compound & symmetry & system & functional & conduction band minimum below the vacuum level [eV] \\
\hline
Ba$_2$GaAsP & Pmmn & (100) facet, 8.6 Å thick film & rMS-RPBEl & 2.50 \\